First-principles data

* Au5Sb in Cmmm: r²SCAN nearest neighbours (Au–Au) 2.89 Å, nearest neighbours (Au–Sb) 2.98 Å
* Zr4Ru2N in Fd-3m: r²SCAN electrons per atom (filled shells, Zr 4d) 2.8, band centre from the Fermi level (filled shells, Zr 4d) -2.46 eV, electrons per atom (filled shells, Ru 4d) 7.3, band centre from the Fermi level (filled shells, Ru 4d) -2.45 eV, electrons per atom (filled shells, N 2p) 4.1, band centre from the Fermi level (filled shells, N 2p) -4.70 eV
* LaAgTe2 in P21/c: r2SCAN+rVV10 shifted to the HSE06 gap refractive index at long wavelengths 2.94, electronic permittivity 8.64, refractive index at 589 nm 3.72, birefringence at long wavelengths 0.130, birefringence at 589 nm 0.534, onset of direct absorption at 1 per μm 2.10 eV
* K<sub>2</sub>NaPaBr<sub>8</sub> in P2/m: r2SCAN+rVV10 volume 37.4 Å³/atom
* Cr<sub>2</sub>Pd<sub>9</sub>Te in P4/mmm: r²SCAN mean Bader charge (Cr) 1.02 e, mean Bader charge (Pd) -0.26 e, mean Bader charge (Te) 0.34 e
* V<sub>4</sub>Cr<sub>3</sub>Pt in P4/mmm: r²SCAN field gradient Vzz (V) -0.59 ×10²¹ V/m², field gradient's asymmetry (V) 0.39, quadrupole coupling size (V) 0.743 MHz, highest NQR line (V) 0.157 MHz
* HfAuZn in P-62m: r²SCAN mean interband ε2 from 800 to 2500 nm 27
* Ba<sub>3</sub>Au<sub>3</sub>In<sub>8</sub> in Immm: r²SCAN plasma frequency 3.10 eV, rms Fermi velocity 5.00 ×10⁵ m/s, resistivity times mean free path 28.0 ×10⁻¹⁶ Ω m², lowest plasma frequency 2.94 eV, highest plasma frequency 3.21 eV, resistivity times mean free path along best axis 26.5 ×10⁻¹⁶ Ω m²
* Ir<sub>4</sub>ZnAl<sub>3</sub> in R-3m: r²SCAN colour CIELAB (L*) 73, colour CIELAB (a*) 1, colour CIELAB (b*) 4, colour CIELAB (C*) 4
* C30H34Co2N4O8 in P-1: r2SCAN+rVV10 formation energy -0.29 eV/atom
* Sc6Ni5Ge in Cmmm: r²SCAN field gradient Vzz (Ge) -1.01 ×10²¹ V/m², field gradient's asymmetry (Ge) 0.52, quadrupole coupling size (Ge) 4.77 MHz, highest NQR line (Ge) 0.777 MHz
* LiAlCr<sub>4</sub>Te<sub>8</sub> in F-43m: HSE06 theoretical band gap 0.52 eV